## Lu2Cu2S2TeSe [Cm, #8]
PBEsol results
formation energy: -1.18 eV per atom

## copper(II) cyanamide (CuCN2) [Cmcm, #63]
PBEsol results
formation energy: 0.36 eV per atom

## Si3Ge [Fm-3m, #225]
SCAN+rVV10 results
formation energy: 0.65 eV per atom

## SbSeBr [P63mc]
SCAN+rVV10 results
formation energy: -0.52 eV per atom

## PbCaS2 [R-3m]
PBEsol+D3 results
formation energy: -1.58 eV per atom

## BaCaAsBr [R-3m]
PET-OMat-S (machine-learned potential) results
formation energy: -1.60 eV per atom

## TiAgInSn [Pmmm, #47]
r2SCAN+SOC results
formation energy: -0.11 eV per atom

## LuY2Cu [P4/mmm]
SCAN results
formation energy: -0.09 eV per atom

## La2Mn2O3S2 [I4/mmm, #139]
r2SCAN results
remark: not the ground state
formation energy: -2.56 eV per atom

## Hf4RhCu [P4/mmm, #123]
HSE06 results
formation energy: -0.42 eV per atom

## calcium disulphide (CaS2) [Immm, #71]
MACE-MPA-0 (machine-learned potential) results
formation energy: -1.31 eV per atom

## Mg4CdTe5 [I-4m2]
LDA results
formation energy: -0.74 eV per atom

## ZrPtGa [P63/mmc]
r2SCAN results
formation energy: -1.00 eV per atom

## CsCdCuSe2 [Cmme, #67]
WC results
remark: doubtful: it includes the strain energy of another functional's geometry
formation energy: -0.64 eV per atom

## NiSn4 [Fmmm, #69]
PET-OMat-S (machine-learned potential) results
formation energy: -0.08 eV per atom

## Lu2H2ClI3 [P3m1, #156]
LDA results
formation energy: -1.58 eV per atom